Computed values

gaseous ZnMe2(SMe2), name: (dimethyl sulfide)dimethylzinc
functional: ωB97M-V without VV10//ωB97X-D3(BJ)
dipole moment: 3.11 D